When the (110) facet of Co-Ti compound CoTi (Pm-3m) (16.6-Å-thick slab) is calculated with PBE (remark: doubtful), the electron work function is 4.0 eV.